Calculated properties

r²SCAN predicts that La$_{3}$IrIn in P2$_{1}$/m, #11 has an electrons per atom (filled shells, In 5s) of 1.2, a band centre from the Fermi level (filled shells, In 5s) of -5.42 eV, an electrons per atom (filled shells, In 5p) of 2.3 and a band centre from the Fermi level (filled shells, In 5p) of -1.32 eV.

r²SCAN gives Mg$_{4}$TiTa$_{3}$N$_{8}$ in R-3m, #166 an electrons per atom (filled shells, Ti 3d) of 2.4, a band centre from the Fermi level (filled shells, Ti 3d) of -4.16 eV, an electrons per atom (filled shells, Ta 5d) of 3.0, a band centre from the Fermi level (filled shells, Ta 5d) of -5.20 eV, an electrons per atom (filled shells, N 2p) of 4.5 and a band centre from the Fermi level (filled shells, N 2p) of -4.97 eV.

r2SCAN+rVV10 gives In2Sn2Se5 in C2/m an electrons per atom (filled shells, In 5s) of 1.0, a band centre from the valence band top (filled shells, In 5s) of -7.10 eV, an electrons per atom (filled shells, In 5p) of 1.6, an electrons per atom (filled shells, Sn 5s) of 1.8, a band centre from the valence band top (filled shells, Sn 5s) of -6.37 eV and an electrons per atom (filled shells, Sn 5p) of 1.8.

r2SCAN+rVV10 predicts that CsKLi4Sb2 in Pmm2 has an electrons per atom (filled shells, Cs 5p) of 6.0, a band centre from the valence band top (filled shells, Cs 5p) of -9.47 eV, an electrons per atom (filled shells, K 3p) of 6.0, a band centre from the valence band top (filled shells, K 3p) of -15.18 eV, an electrons per atom (filled shells, Sb 5s) of 1.7 and a band centre from the valence band top (filled shells, Sb 5s) of -8.05 eV.

r²SCAN gives La2CuGa7 in P4mm an electrons per atom (filled shells, Ga 4s) of 1.0, a band centre from the Fermi level (filled shells, Ga 4s) of -6.74 eV, an electrons per atom (filled shells, Ga 4p) of 2.1 and a band centre from the Fermi level (filled shells, Ga 4p) of -3.56 eV.

r²SCAN predicts that Ni$_{5}$Pt$_{6}$Zn in Immm, #71 has an electrons per atom (filled shells, Ni 3d) of 8.7, a band centre from the Fermi level (filled shells, Ni 3d) of -2.05 eV, an electrons per atom (filled shells, Pt 5d) of 9.1, a band centre from the Fermi level (filled shells, Pt 5d) of -3.63 eV, an electrons per atom (filled shells, Zn 3d) of 10 and a band centre from the Fermi level (filled shells, Zn 3d) of -7.30 eV.

r²SCAN gives Hf$_{2}$Rh$_{5}$Sb in Pbam, #55 an electrons per atom (filled shells, Hf 5d) of 2.8, a band centre from the Fermi level (filled shells, Hf 5d) of -3.45 eV, an electrons per atom (filled shells, Rh 4d) of 8.4, a band centre from the Fermi level (filled shells, Rh 4d) of -2.91 eV, an electrons per atom (filled shells, Sb 5s) of 1.4 and a band centre from the Fermi level (filled shells, Sb 5s) of -11.25 eV.

r²SCAN predicts that Ba2AuGeSi2 in Fmmm has an electrons per atom (filled shells, Ba 5p) of 6.0, a band centre from the Fermi level (filled shells, Ba 5p) of -13.77 eV, an electrons per atom (filled shells, Au 5d) of 9.7, a band centre from the Fermi level (filled shells, Au 5d) of -5.11 eV, an electrons per atom (filled shells, Ge 4s) of 1.5 and a band centre from the Fermi level (filled shells, Ge 4s) of -8.71 eV.

r²SCAN predicts that Ba$_{3}$Sc$_{2}$H$_{2}$O$_{5}$ in I4/mmm, #139 has an electrons per atom (filled shells, H 1s) of 1.6 and a band centre from the valence band top (filled shells, H 1s) of -0.98 eV.

r²SCAN predicts that LaScGe in P4/nmm, #129 has an electrons per atom (filled shells, Ge 4s) of 1.4, a band centre from the Fermi level (filled shells, Ge 4s) of -8.42 eV, an electrons per atom (filled shells, Ge 4p) of 3.2 and a band centre from the Fermi level (filled shells, Ge 4p) of -2.22 eV.

r²SCAN predicts that TiCoIn in Cmcm, #63 has an electrons per atom (filled shells, In 5p) of 2.2 and a band centre from the Fermi level (filled shells, In 5p) of -3.55 eV.

r²SCAN predicts that Rh2TiSb in I4/mmm has an electrons per atom (filled shells, Sb 5p) of 3.4 and a band centre from the Fermi level (filled shells, Sb 5p) of -5.01 eV.

r²SCAN predicts that Ba$_{2}$Ag$_{3}$AlSn$_{4}$ in P-4m2, #115 has an electrons per atom (filled shells, Sn 5s) of 1.6, a band centre from the Fermi level (filled shells, Sn 5s) of -7.25 eV, an electrons per atom (filled shells, Sn 5p) of 3.2 and a band centre from the Fermi level (filled shells, Sn 5p) of -2.44 eV.

r2SCAN+rVV10 gives (O$_{2}$)BiF$_{6}$ in P-1, #2 an electrons per atom (filled shells, F 2p) of 5.5 and a band centre from the valence band top (filled shells, F 2p) of -1.40 eV.

r2SCAN+rVV10 gives Cs2Cd2Te2Se in C2/m an electrons per atom (filled shells, Te 5p) of 5.1, a band centre from the valence band top (filled shells, Te 5p) of -1.63 eV, an electrons per atom (filled shells, Se 4p) of 5.3 and a band centre from the valence band top (filled shells, Se 4p) of -1.05 eV.

r²SCAN gives Y$_{3}$AgGeS$_{7}$ in P6$_{3}$, #173 an electrons per atom (filled shells, S 3p) of 4.7 and a band centre from the valence band top (filled shells, S 3p) of -2.46 eV.

r²SCAN gives BaHgPa$_{2}$O$_{7}$ in I-4m2, #119 an electrons per atom (filled shells, Ba 5p) of 5.9, a band centre from the valence band top (filled shells, Ba 5p) of -10.82 eV, an electrons per atom (filled shells, Hg 5d) of 9.9, a band centre from the valence band top (filled shells, Hg 5d) of -5.19 eV, an electrons per atom (filled shells, Pa 6d) of 1.6 and a band centre from the valence band top (filled shells, Pa 6d) of -3.04 eV.

r2SCAN+U predicts that CaFe$_{3}$F$_{9}$ in P2$_{1}$/m, #11 has an electrons per atom (filled shells, Fe 3d) of 5.9, a band centre from the valence band top (filled shells, Fe 3d) of -4.66 eV, an electrons per atom (filled shells, F 2p) of 5.7 and a band centre from the valence band top (filled shells, F 2p) of -5.23 eV.

r2SCAN+rVV10 predicts that Cs3La2BiSe6 in C2/m has an electrons per atom (filled shells, Cs 5p) of 6.0, a band centre from the valence band top (filled shells, Cs 5p) of -7.93 eV, an electrons per atom (filled shells, La 5d) of 1.7, an electrons per atom (filled shells, La 4f) of 0.2, a band centre from the valence band top (filled shells, La 4f) of -0.55 eV and an electrons per atom (filled shells, Bi 6s) of 2.0.

r²SCAN predicts that Zr6Ni16Al7 in Fm-3m has an electrons per atom (filled shells, Zr 4d) of 3.1, a band centre from the Fermi level (filled shells, Zr 4d) of -2.24 eV, an electrons per atom (filled shells, Ni 3d) of 8.9, a band centre from the Fermi level (filled shells, Ni 3d) of -2.08 eV, an electrons per atom (filled shells, Al 3p) of 2.6 and a band centre from the Fermi level (filled shells, Al 3p) of -3.36 eV.

r2SCAN+rVV10 gives LiTl$_{3}$O$_{2}$ in C2/m, #12 an electrons per atom (filled shells, Tl 6s) of 1.5, a band centre from the valence band top (filled shells, Tl 6s) of -4.13 eV, an electrons per atom (filled shells, Tl 6p) of 1.0, a band centre from the valence band top (filled shells, Tl 6p) of -2.93 eV, an electrons per atom (filled shells, O 2p) of 5.0 and a band centre from the valence band top (filled shells, O 2p) of -2.11 eV.

r²SCAN gives CaGa$_{2}$Al$_{4}$ in P4$_{2}$/mnm, #136 an electrons per atom (filled shells, Ga 4s) of 1.1, a band centre from the Fermi level (filled shells, Ga 4s) of -6.75 eV, an electrons per atom (filled shells, Ga 4p) of 2.6, a band centre from the Fermi level (filled shells, Ga 4p) of -3.27 eV, an electrons per atom (filled shells, Al 3p) of 2.1 and a band centre from the Fermi level (filled shells, Al 3p) of -4.24 eV.

r²SCAN predicts that Ba3Ga4Ge2 in C2/m has an electrons per atom (filled shells, Ge 4s) of 1.4, a band centre from the Fermi level (filled shells, Ge 4s) of -8.66 eV, an electrons per atom (filled shells, Ge 4p) of 3.3 and a band centre from the Fermi level (filled shells, Ge 4p) of -2.52 eV.

r²SCAN gives BiGaSbO$_{6}$ in P-31c, #163 an electrons per atom (filled shells, Bi 6s) of 1.5, a band centre from the Fermi level (filled shells, Bi 6s) of -8.83 eV, an electrons per atom (filled shells, Bi 6p) of 1.2, a band centre from the Fermi level (filled shells, Bi 6p) of -4.67 eV, an electrons per atom (filled shells, Ga 4s) of 0.5 and a band centre from the Fermi level (filled shells, Ga 4s) of -6.44 eV.

r²SCAN gives ZrRh6Ga5 in Cmmm an electrons per atom (filled shells, Zr 4d) of 2.9, a band centre from the Fermi level (filled shells, Zr 4d) of -3.69 eV, an electrons per atom (filled shells, Rh 4d) of 8.4, a band centre from the Fermi level (filled shells, Rh 4d) of -3.12 eV, an electrons per atom (filled shells, Ga 4s) of 1.0 and a band centre from the Fermi level (filled shells, Ga 4s) of -8.00 eV.

r²SCAN predicts that ScZrIn in P6$_{3}$/mmc, #194 has an electrons per atom (filled shells, In 5p) of 2.7 and a band centre from the Fermi level (filled shells, In 5p) of -1.88 eV.

r2SCAN+rVV10 gives KNa2AgBr4 in Cmcm an electrons per atom (filled shells, K 3p) of 6.0, a band centre from the valence band top (filled shells, K 3p) of -12.43 eV, an electrons per atom (filled shells, Ag 4d) of 9.9, a band centre from the valence band top (filled shells, Ag 4d) of -2.12 eV, an electrons per atom (filled shells, Br 4p) of 5.7 and a band centre from the valence band top (filled shells, Br 4p) of -1.58 eV.

r²SCAN predicts that Heusler LuCu$_{2}$In in Fm-3m, #225 has an electrons per atom (filled shells, Lu 5d) of 2.6, a band centre from the Fermi level (filled shells, Lu 5d) of -2.58 eV, an electrons per atom (filled shells, Lu 4f) of 14, a band centre from the Fermi level (filled shells, Lu 4f) of -4.82 eV, an electrons per atom (filled shells, Cu 3d) of 9.7 and a band centre from the Fermi level (filled shells, Cu 3d) of -3.22 eV.

r²SCAN predicts that La$_{2}$CuIn$_{8}$ in P4/mmm, #123 has an electrons per atom (filled shells, In 5s) of 1.2, a band centre from the Fermi level (filled shells, In 5s) of -5.32 eV, an electrons per atom (filled shells, In 5p) of 1.9 and a band centre from the Fermi level (filled shells, In 5p) of -2.84 eV.

r2SCAN+rVV10 predicts that LiPuBr$_{6}$ in C2/m, #12 has an electrons per atom (filled shells, Pu 6d) of 2.5, an electrons per atom (filled shells, Pu 5f) of 4.9, a band centre from the valence band top (filled shells, Pu 5f) of -1.45 eV, an electrons per atom (filled shells, Br 4p) of 5.2 and a band centre from the valence band top (filled shells, Br 4p) of -1.41 eV.

r2SCAN+rVV10 gives SrCaPb2Br8 in P2/m an electrons per atom (filled shells, Pb 6s) of 2.0, a band centre from the valence band top (filled shells, Pb 6s) of -6.32 eV, an electrons per atom (filled shells, Pb 6p) of 1.3, an electrons per atom (filled shells, Br 4p) of 5.6 and a band centre from the valence band top (filled shells, Br 4p) of -1.58 eV.

r2SCAN+rVV10 predicts that HgAsBr in P2$_{1}$/m, #11 has an electrons per atom (filled shells, Br 4p) of 5.6 and a band centre from the valence band top (filled shells, Br 4p) of -2.82 eV.